Relaxed structures from a DFT study of As on Al's site at the As core of the 90° Shockley partial in AlAs (F-43m)

They can include metastable forms and reference structures, such as a clean host or a free molecule. Learned potentials proposed many of the starting structures, and made any amorphous part.

The defect in the dipole's cell (Al287As289, charge -2), relaxed in r2SCAN:
576
Lattice="19.6482 -19.728 0.0167 22.0094 19.728 -0.0284 0 0 16.0645" pbc="T T T"
As 20.405 -16.862 0.045
Al 22.705 -16.032 0.034
As 15.662 -13.58 0.038
As 22.618 -13.569 0.018
Al 17.983 -12.751 0.03
As 17.97 -10.28 0.018
As 10.978 -10.228 0.018
Al 20.292 -9.459 0.011
Al 13.322 -9.42 0.008
As 20.34 -6.993 0.006
Al 29.518 -6.24 0.008
Al 8.612 -6.114 0.025
Al 15.72 -6.145 0.004
As 8.522 -3.659 0.028
Al 3.823 -2.866 0.021
Al 18.218 -2.869 -0.003
As 38.174 -0.434 0.022
Al 1.115 0.411 0.029
Al 7.934 0.407 0.046
Al 37.747 3.667 0.04
Al 16.686 3.759 -0.007
As 30.646 6.123 0.023
As 16.752 6.2 -0.001
As 23.639 6.162 -0.008
Al 19.049 7.002 -0.007
Al 25.971 6.981 -0.002
Al 32.973 7.015 -0.005
As 26.004 9.447 0.001
As 19.067 9.451 -0.001
Al 14.455 10.236 0.018
Al 21.375 10.259 -0.013
Al 28.331 10.28 0.013
As 28.304 12.747 0.002
Al 16.696 13.549 0.021
Al 23.639 13.558 -0.007
As 23.529 16.016 -0.014
Al 18.849 16.84 0.006
As 36.226 -3.726 0.056
Al 31.85 -2.976 0.148
As 3.454 -0.419 0.082
As 35.418 2.833 0.062
Al 30.63 3.629 0.063
As 14.423 12.678 0.057
Al 35.784 0.347 0.157
Al 13.977 0.619 0.251
As 32.343 -0.658 0.482
Al 11.654 0.61 1.365
As 12.263 -3.568 1.864
As 28.831 -0.473 1.937
Al 24.394 0.417 1.92
As 10.965 2.935 1.924
As 20.08 15.927 1.944
As 19.15 -13.582 2.034
As 26.06 -13.525 1.995
Al 14.457 -12.757 2.039
Al 21.461 -12.755 2.025
As 14.471 -10.269 2.024
As 21.441 -10.29 2.017
As 28.339 -10.273 1.992
Al 23.748 -9.457 2.011
Al 30.656 -9.507 2.002
Al 9.825 -9.382 2.04
Al 16.807 -9.447 2.026
As 30.656 -7.076 2.001
As 16.858 -6.975 2.025
As 23.785 -6.999 2.005
As 9.841 -6.89 2.031
Al 19.197 -6.161 2.015
Al 26.096 -6.188 1.997
Al 12.194 -6.052 1.96
As 5.038 -3.67 2.04
As 19.338 -3.697 2.015
As 26.196 -3.729 1.989
Al 21.68 -2.862 1.996
Al 28.505 -2.927 1.985
Al 14.707 -2.813 1.987
As 22.033 -0.413 1.978
Al 17.549 0.409 2.026
Al 39.342 0.366 2.012
As 4.218 2.868 2.015
As 17.767 2.87 2.001
As 24.697 2.869 1.979
Al 20.071 3.703 1.999
Al 27.068 3.67 1.984
Al 34.125 3.658 2.036
Al 6.48 3.755 1.972
Al 13.231 3.798 1.969
As 27.145 6.145 2
As 13.292 6.233 2
As 20.178 6.162 2.002
As 34.114 6.154 1.987
Al 8.71 7.016 1.957
Al 15.6 6.992 2.007
Al 22.491 6.989 2.001
Al 29.492 6.961 2.04
As 15.609 9.433 2.019
As 22.527 9.449 2.004
As 29.516 9.452 2.022
Al 17.905 10.254 2.006
Al 24.843 10.284 2.007
As 17.868 12.7 2.006
As 24.816 12.748 2.008
Al 20.174 13.494 1.983
Al 27.135 13.594 2.013
Al 22.337 16.83 1.992
As 22.029 19.286 1.991
As 16.908 -16.899 2.088
Al 19.224 -16.052 2.058
Al 32.942 -6.239 2.098
Al 7.36 -2.786 2.07
Al 35.154 -2.801 2.095
As 15.274 -0.418 2.062
Al 4.648 0.422 2.069
As 31.736 2.768 2.099
As 32.922 -3.809 2.18
As 7.03 -0.338 2.187
As 34.714 -0.381 2.265
Al 31.145 0.345 2.29
As 11.797 -0.382 3.68
Al 11.204 -2.754 3.934
Al 27.714 0.409 3.89
As 20.424 -16.871 4.048
Al 22.723 -16.034 4.042
As 15.663 -13.563 4.042
As 22.62 -13.575 4.03
Al 17.982 -12.746 4.037
Al 24.918 -12.745 4.018
As 17.977 -10.278 4.029
As 24.884 -10.292 4.015
As 10.982 -10.247 4.044
Al 20.297 -9.459 4.024
Al 27.189 -9.49 4.002
Al 13.313 -9.392 4.024
As 27.194 -7.051 4.004
As 20.345 -6.996 4.018
As 13.338 -6.9 4.001
Al 29.51 -6.319 4.003
Al 22.661 -6.164 4.011
Al 15.7 -6.118 4.03
Al 8.685 -5.996 4.043
As 29.517 -3.903 3.978
As 36.342 -3.784 4.017
As 15.806 -3.651 4.037
As 22.792 -3.705 4.004
As 8.717 -3.481 4.049
Al 3.798 -2.876 4.039
Al 18.191 -2.851 4.019
Al 25.113 -2.88 3.993
As 38.529 -0.69 4.049
As 3.457 -0.424 4.033
As 25.406 -0.426 3.972
Al 1.129 0.402 4.026
Al 14.094 0.394 4.037
Al 20.923 0.419 4.015
As 28.206 2.84 4.018
As 14.322 2.867 3.962
As 21.209 2.873 4.003
As 7.559 3.015 4.006
As 35.271 3.041 4.05
Al 16.621 3.688 4
Al 23.542 3.703 3.991
Al 37.65 3.684 4.03
Al 9.86 3.787 3.953
As 16.72 6.147 4.012
As 9.855 6.232 3.959
As 23.652 6.167 4.003
Al 12.153 7.02 4.003
Al 19.024 6.972 4.008
Al 25.983 6.996 4.004
Al 32.984 6.987 4.025
As 19.053 9.426 4.012
As 12.15 9.455 4.007
As 26.026 9.471 4.012
Al 14.463 10.223 4.031
Al 21.36 10.253 4.014
Al 28.357 10.322 4.022
As 21.324 12.706 4.015
As 28.364 12.811 4.016
Al 16.73 13.504 4.023
Al 23.625 13.547 4.015
As 23.508 16.003 4.01
Al 19.019 16.647 4.018
As 18.581 -0.409 4.074
As 36.286 0.487 4.072
Al 30.626 3.611 4.106
As 30.648 6.107 4.069
As 14.451 12.655 4.059
Al 31.748 -3.027 4.183
Al 8.048 0.617 4.279
As 31.269 -0.605 4.679
Al 10.369 0.608 5.387
As 28.948 -0.597 5.746
As 34.969 -0.468 5.923
As 10.977 2.942 5.94
As 16.923 -16.893 6.028
Al 19.238 -16.046 6.047
As 19.153 -13.577 6.044
As 26.059 -13.522 6.041
Al 21.465 -12.754 6.039
Al 14.501 -12.71 6.045
As 21.441 -10.289 6.033
As 28.342 -10.271 6.011
As 14.489 -10.236 6.032
Al 23.749 -9.458 6.021
Al 30.653 -9.489 6.032
Al 16.824 -9.436 6.034
As 30.657 -7.051 6.032
As 16.871 -6.972 6.026
As 23.783 -7.002 6.019
As 9.84 -6.892 6.049
Al 19.205 -6.16 6.024
Al 26.096 -6.205 6.012
Al 12.191 -6.052 6.03
As 26.186 -3.753 6.004
As 5.014 -3.701 6.04
As 19.342 -3.702 6.017
As 12.252 -3.564 6.029
Al 28.502 -3.011 5.971
Al 21.681 -2.866 6.012
Al 35.207 -2.95 5.999
Al 7.324 -2.803 6.041
As 22.032 -0.419 6.018
Al 24.349 0.437 5.988
Al 39.426 0.384 6.024
As 4.208 2.874 6.041
As 17.743 2.866 6.013
As 24.677 2.885 6.008
Al 13.264 3.73 5.979
Al 20.06 3.692 6.007
Al 27.032 3.706 5.999
Al 6.48 3.756 6.039
As 13.288 6.181 5.996
As 20.171 6.154 6.016
As 27.132 6.171 6.021
Al 8.713 7.011 5.978
Al 15.591 6.975 6.021
Al 22.488 6.979 6.012
As 15.607 9.42 6.037
As 22.523 9.439 6.022
As 29.51 9.468 6.037
Al 17.908 10.235 6.025
Al 24.839 10.271 6.021
As 17.882 12.679 6.027
As 24.806 12.732 6.023
Al 27.124 13.572 6.02
Al 22.36 16.834 6.037
Al 9.825 -9.384 6.052
Al 32.961 -6.271 6.08
As 32.958 -3.83 6.13
Al 14.667 -2.789 6.064
As 6.755 -0.405 6.112
Al 4.48 0.412 6.082
Al 17.38 0.419 6.067
As 31.928 2.852 6.146
Al 34.224 3.807 6.065
As 34.162 6.257 6.075
Al 29.479 6.984 6.053
Al 20.185 13.489 6.053
As 20.101 15.925 6.082
As 22.113 19.296 6.057
As 14.994 -0.344 6.186
Al 32.707 0.49 6.331
As 10.224 -0.399 7.687
Al 10.84 -2.777 7.944
As 25.555 -0.416 7.93
Al 27.943 0.42 7.853
Al 36.004 0.414 7.942
As 22.627 -13.561 8.049
Al 24.916 -12.699 8.035
As 17.975 -10.272 8.046
As 24.898 -10.249 8.031
Al 20.298 -9.453 8.04
Al 27.211 -9.451 8.018
Al 13.322 -9.416 8.045
As 20.343 -6.988 8.036
As 27.24 -6.997 8.021
As 13.368 -6.942 8.018
Al 22.664 -6.161 8.027
Al 29.554 -6.205 8.033
Al 15.719 -6.143 8.036
As 36.292 -3.795 8.032
As 15.854 -3.686 8.029
As 22.8 -3.697 8.02
As 29.636 -3.74 8.013
Al 18.214 -2.868 8.03
Al 25.127 -2.863 8
As 18.582 -0.425 8.023
As 38.308 -0.444 8.03
Al 20.9 0.423 8.007
As 7.622 2.882 8.02
As 21.193 2.876 8.021
As 28.234 2.864 7.986
As 35.454 2.852 8.036
As 14.402 3.017 8.014
Al 23.525 3.709 8.015
Al 37.789 3.69 8.029
Al 9.878 3.77 7.955
Al 16.686 3.759 8.025
As 9.851 6.214 7.981
As 16.752 6.2 8.031
As 23.636 6.167 8.027
Al 12.158 6.988 8.005
Al 19.05 7.001 8.029
Al 25.967 6.986 8.032
As 12.156 9.426 8.01
As 19.067 9.45 8.039
As 26.002 9.451 8.036
Al 14.459 10.226 8.046
Al 21.377 10.255 8.042
Al 28.329 10.283 8.046
As 28.302 12.749 8.036
Al 16.731 13.487 8.029
Al 23.644 13.554 8.041
As 23.538 16.011 8.047
Al 18.902 16.815 8.039
As 20.421 -16.857 8.063
Al 22.718 -16.025 8.06
As 15.673 -13.564 8.052
Al 17.996 -12.741 8.053
As 10.976 -10.22 8.079
Al 8.611 -6.113 8.061
As 8.52 -3.658 8.063
Al 3.831 -2.868 8.07
As 3.483 -0.419 8.144
Al 1.159 0.419 8.111
Al 7.932 0.408 8.08
Al 30.631 3.634 8.102
As 30.645 6.126 8.065
Al 32.969 7.025 8.072
As 14.437 12.67 8.081
As 21.346 12.703 8.061
Al 31.963 -2.999 8.193
Al 13.978 0.618 8.284
As 32.539 -0.586 8.652
Al 11.654 0.611 9.396
As 34.788 -0.601 9.819
As 12.263 -3.568 9.898
As 28.838 -0.469 9.91
Al 24.38 0.422 9.949
As 26.06 -13.523 10.027
As 21.449 -10.278 10.047
As 28.337 -10.275 10.023
Al 30.654 -9.519 10.031
Al 23.756 -9.449 10.042
As 30.649 -7.088 10.029
As 23.793 -6.991 10.034
Al 19.196 -6.162 10.045
Al 26.105 -6.182 10.024
Al 12.194 -6.052 9.995
As 19.335 -3.698 10.046
As 26.208 -3.721 10.008
Al 21.676 -2.862 10.024
Al 28.521 -2.93 10.008
Al 14.706 -2.812 10.021
As 22.025 -0.412 10.009
As 10.965 2.936 9.956
As 17.765 2.871 10.035
As 24.692 2.872 10.011
Al 20.068 3.705 10.035
Al 27.06 3.675 10.019
Al 6.481 3.757 10.005
Al 13.232 3.799 10.001
As 27.139 6.148 10.034
As 34.14 6.093 10.047
As 13.294 6.234 10.031
As 20.176 6.164 10.04
Al 8.71 7.014 9.988
Al 15.603 6.993 10.039
Al 22.49 6.987 10.041
Al 17.908 10.26 10.048
Al 24.843 10.283 10.047
Al 20.162 13.541 10.05
Al 22.333 16.844 10.044
As 16.966 -16.847 10.074
Al 19.278 -16.021 10.075
As 19.165 -13.56 10.062
Al 14.472 -12.768 10.063
Al 21.476 -12.74 10.055
As 14.473 -10.279 10.055
Al 16.809 -9.451 10.056
Al 9.821 -9.373 10.086
As 16.857 -6.978 10.056
As 9.84 -6.884 10.07
Al 32.941 -6.299 10.129
As 5.043 -3.671 10.084
Al 35.163 -3.033 10.055
Al 7.364 -2.783 10.108
As 15.274 -0.418 10.097
Al 4.662 0.428 10.124
Al 17.548 0.41 10.062
Al 39.336 0.427 10.056
As 31.76 2.789 10.15
As 4.218 2.871 10.05
Al 34.199 3.586 10.055
Al 29.483 6.967 10.074
As 15.612 9.435 10.052
As 22.529 9.445 10.052
As 29.513 9.457 10.056
As 17.867 12.712 10.058
As 24.82 12.747 10.052
Al 27.138 13.594 10.051
As 20.047 15.998 10.054
As 22.008 19.299 10.056
As 32.901 -3.865 10.24
As 7.04 -0.335 10.229
Al 31.091 0.401 10.374
As 11.798 -0.38 11.713
Al 27.723 0.402 11.897
As 24.881 -10.292 12.047
Al 27.186 -9.495 12.035
As 27.186 -7.057 12.034
As 20.344 -6.997 12.048
As 13.339 -6.909 12.034
Al 29.504 -6.338 12.037
Al 22.661 -6.165 12.04
As 29.496 -3.922 12.003
As 22.792 -3.705 12.029
Al 25.113 -2.881 12.014
Al 11.207 -2.751 11.968
As 25.412 -0.426 11.987
As 38.123 -0.425 11.999
Al 35.74 0.414 12.013
As 28.212 2.834 12.042
As 14.322 2.869 11.996
As 21.208 2.87 12.036
As 7.558 3.017 12.04
Al 16.621 3.691 12.034
Al 23.54 3.698 12.026
Al 9.86 3.787 11.986
As 9.855 6.231 11.991
As 16.72 6.151 12.047
As 23.653 6.16 12.038
Al 12.153 7.019 12.035
Al 19.022 6.98 12.047
Al 25.981 6.993 12.041
As 12.149 9.453 12.039
As 26.027 9.467 12.047
As 28.368 12.81 12.05
Al 18.873 16.848 12.048
As 20.429 -16.855 12.086
Al 22.729 -16.027 12.079
As 15.667 -13.57 12.073
As 22.621 -13.57 12.064
Al 17.993 -12.747 12.069
Al 24.919 -12.745 12.052
As 10.987 -10.266 12.076
As 17.975 -10.281 12.061
Al 20.297 -9.46 12.055
Al 13.315 -9.403 12.058
Al 15.7 -6.123 12.063
Al 8.685 -5.989 12.078
As 36.266 -3.752 12.109
As 15.807 -3.655 12.07
As 8.722 -3.476 12.084
Al 3.795 -2.871 12.079
Al 18.191 -2.854 12.052
As 3.442 -0.42 12.075
As 18.582 -0.411 12.108
Al 1.112 0.416 12.078
Al 14.095 0.397 12.071
Al 20.924 0.417 12.051
As 35.438 2.863 12.059
Al 37.78 3.69 12.051
As 30.642 6.116 12.099
Al 32.988 6.963 12.062
As 19.049 9.438 12.057
Al 14.464 10.216 12.067
Al 21.355 10.265 12.052
Al 28.355 10.322 12.056
As 14.446 12.647 12.103
As 21.317 12.724 12.059
Al 16.716 13.522 12.073
Al 23.622 13.556 12.053
As 23.502 16.013 12.055
Al 31.714 -3.045 12.241
Al 30.624 3.628 12.153
Al 8.057 0.621 12.316
As 31.197 -0.622 12.666
Al 10.375 0.612 13.423
As 28.911 -0.629 13.762
As 28.335 -10.28 14.045
Al 26.085 -6.216 14.045
As 26.16 -3.764 14.03
As 19.345 -3.705 14.048
Al 28.477 -3.047 14.008
Al 21.685 -2.87 14.043
As 22.045 -0.423 14.048
Al 24.368 0.427 14.021
As 10.979 2.946 13.973
As 17.743 2.866 14.046
As 24.679 2.877 14.038
Al 13.266 3.735 14.013
Al 20.06 3.69 14.04
Al 27.035 3.692 14.033
As 13.289 6.186 14.03
As 20.172 6.152 14.048
Al 8.71 7.005 14.011
Al 22.489 6.974 14.043
As 22.527 9.433 14.046
As 21.979 19.312 14.048
As 16.931 -16.86 14.102
Al 19.251 -16.038 14.094
As 19.15 -13.573 14.082
As 26.056 -13.525 14.075
Al 21.463 -12.753 14.074
Al 14.501 -12.736 14.087
As 14.487 -10.257 14.064
As 21.436 -10.29 14.066
Al 23.743 -9.463 14.053
Al 30.646 -9.501 14.065
Al 9.824 -9.381 14.074
Al 16.821 -9.446 14.069
As 30.638 -7.069 14.069
As 16.869 -6.981 14.058
As 23.772 -7.008 14.05
As 9.841 -6.891 14.076
Al 32.939 -6.284 14.119
Al 19.204 -6.164 14.057
Al 12.193 -6.054 14.061
As 5.019 -3.701 14.07
As 12.255 -3.565 14.061
Al 35.097 -2.891 14.105
Al 7.327 -2.8 14.073
Al 14.669 -2.79 14.097
As 6.758 -0.403 14.142
As 34.799 -0.432 14.066
Al 4.484 0.415 14.111
Al 17.382 0.418 14.101
Al 39.249 0.406 14.057
As 4.204 2.876 14.078
Al 34.257 3.682 14.111
Al 6.478 3.755 14.074
As 27.133 6.161 14.051
As 34.183 6.161 14.069
Al 15.592 6.981 14.056
Al 29.475 6.985 14.088
As 15.606 9.427 14.076
As 29.51 9.468 14.067
Al 17.901 10.264 14.065
Al 24.841 10.269 14.053
As 17.859 12.718 14.082
As 24.81 12.731 14.051
Al 20.151 13.557 14.061
Al 27.126 13.571 14.05
As 20.029 16.018 14.062
Al 22.318 16.856 14.059
As 32.892 -3.859 14.184
As 14.996 -0.344 14.218
As 31.919 2.838 14.157
Al 32.485 0.425 14.433
As 10.226 -0.399 15.719
Al 27.979 0.398 15.918
As 13.369 -6.944 16.047
Al 25.127 -2.869 16.04
Al 10.842 -2.778 15.975
As 25.575 -0.425 15.966
Al 20.91 0.419 16.038
As 28.237 2.85 16.013
As 14.402 3.018 16.046
Al 23.53 3.703 16.047
Al 9.879 3.772 15.988
As 9.851 6.214 16.015
Al 12.158 6.99 16.039
As 12.154 9.428 16.046
As 21.342 12.707 16.042
Al 24.907 -12.71 16.069
As 24.885 -10.263 16.064
Al 27.196 -9.47 16.053
As 27.211 -7.024 16.056
Al 22.66 -6.165 16.062
As 29.564 -3.801 16.052
As 15.857 -3.688 16.061
As 22.799 -3.701 16.054
As 18.588 -0.427 16.053
As 7.624 2.882 16.052
As 21.197 2.872 16.051
